MnCu4Al5 [Imma] by DFT-PBE → calculated gap between filled and empty bands at the mesh's k-points, which can be wider than the band gap (0 if under 0.1 eV) 0.00 eV